Computed values

Compound	System	Method	Result
the transition state of the gas-phase ligand exchange HfHF3 + SiH4 → HfH2F2 + SiH3F	singlet path	ωB97X-D3(BJ)	breaking Hf–F bond length 2.19 angstrom; Mayer bond order (MBO) of the Hf–F bond being broken 0.36; breaking Si–H bond length 1.70 angstrom; Mayer bond order (MBO) of the Si–H bond being broken 0.50; d(Hf–H) of the forming bond 1.98 angstrom; Mayer bond order of the developing hafnium–hydrogen bond 0.43
gas-phase F/N(CH₃)₂ exchange between HfF₄ and Al(N(CH₃)₂)3 yielding Hf(N(CH₃)₂)F₃ and Al(N(CH₃)₂)2F	-	ωB97X-D3(BJ)	reacting Hf-F bond length in reactant 1 1.90 angstrom; Mayer bond order (MBO) of the reactive Hf–F bond in the first reactant 0.98; Hirshfeld stockholder charge of the first reactant's hafnium atom 1.07 e; reacting Al-N bond distance in reactant 2 1.78 angstrom; MBO(Al–N) for the reacting bond in the second reactant 1.11; Hirshfeld (stockholder) charge of aluminum in the second reactant 0.58 e